Computed values

Hf3Zr3PtSb2 in P-62m, +0.5% biaxial strain in the (11-20) plane | r²SCAN | volume: 21.7 Å^3/atom
AlAu7 in P-1 | HSE06 | theoretical E_g: 0.00 eV
Cl2Ge3H10N2O4 in P-1 | HSE06+D3(BJ) | volume: 12.5 Å^3/atom
AuEuFTe in P4/nmm | vdW-DF2 (remark: doubtful: it relaxed to a cell whose proportions differ from the given one's by over 8%) | total magnetic moment per atom: 1.74 μB per atom
CCoLa2Mg in P4/mmm, under 8 GPa pressure | HSE06 | volume: 19.9 Å^3/atom
AsGeNiZr in P4/nmm, under 2 GPa pressure | LDA | highest spin moment of any atom: 0.000 Bohr magnetons
Co8Ga4NbTa3 in Pm-3m, ferromagnetic configuration | LDA | total magnetic moment per atom: 0.32 μB per atom
Br2Cl4Rb2Te in I4/mmm | SCAN | ΔH_f: -1.44 eV per atom
Li4P2Pb in Cmmm | r2SCAN+D3(BJ) | mass density: 4.043 g/cc | unit-cell parameter a: 4.806 Å | b-axis length: 10.63 Å | c-axis length: 4.773 Å | average distance from the Pb site to its 16 nearest neighbors: 3.264 Å
CsKMoBr6 in F-43m, on the lattice of CsKUBr6 | HSE06 | total magnetic moment per atom: 0.22 μB per atom
C8H9N3O2Se2 in P-1 | r2SCAN+D3(BJ) | K_0: 14 GPa
Cr3Fe in P6_3/mmc | r²SCAN | density of states within about 0.2 eV of the Fermi energy: 1.874 states/eV per atom
Ta3W2Mo3 in Pmmm | r²SCAN | reflectivity at 589 nm: 54.44 % | refractive index at a wavelength of 193 nm: 1.343
Nb in Im-3m, -3% uniaxial strain along [001], other dimensions held | PBEsol+SOC | density of states within about 0.2 eV of the Fermi energy: 1.497 states/eV per atom | mean Fermi speed: 5.612 10⁵ m/s | strain energy: 13.85 meV atom⁻¹ | uniaxial tensile stress (negative in compression): -8.456 GPa
CsCl-type AlIr, +1.5% [001] uniaxial strain, lateral dimensions fixed | OFR2 | strain energy: 3.301 meV atom⁻¹ | uniaxial tensile stress (negative in compression): 4.733 GPa
C7H5IO2 in P2_1 | rMGGAC | theoretical E_g: 2.58 eV
C17H13F3O5S in P-1 | HSE06+D3(BJ) | theoretical direct band gap: 2.452 eV | orientationally averaged effective hole mass (harmonic average): 1.978 m₀
Fe5Ir4 in I4/mmm, +1.2% shear strain between [110] and [001] | r²SCAN (remark: not the ground state) | density of states within about 0.2 eV of the Fermi energy: 0.911 states/eV per atom | spin polarization around the Fermi energy: -6.10 % | highest spin moment of any atom: 2.840 Bohr magnetons
YUO4 in P4/mmm, +1.6% biaxial strain in the (001) plane | PBEsol | strain along the (001) plane normal: -0.791 %
Cu2Se4Si in I-42m, +0.8% (110) biaxial strain | r²SCAN | volume: 22.2 Å^3/atom
In3Al3As4P2 in Cm | rev-vdW-DF2 | theoretical E_g: 0.81 eV
Ni3Pb4PdPt4 in I4mm, -1.5% (100) biaxial strain | r²SCAN | unit-cell parameter a: 5.677 Å | c-axis length: 13.14 Å | mass density: 14.85 g/cc | average nearest-neighbor distance: 2.639 Å | minimum distance from Pb to its nearest neighbors: 2.659 Å | maximum first-shell Pb–neighbour separation r_max: 3.028 Å
LuScCu2Si2 in P-6m2 | WC | density of states within about 0.4 eV of the Fermi energy: 0.421 states/eV per atom
CoNiAl12 in P-1, -1.2% uniaxial strain along [001] | r²SCAN | unit-cell parameter a: 5.327 Å | b-axis length: 5.485 Å | c-axis length: 8.023 Å | mass density: 3.506 g/cc | average nearest-neighbor distance: 2.528 Å | minimum distance from Al to its nearest neighbors: 2.431 Å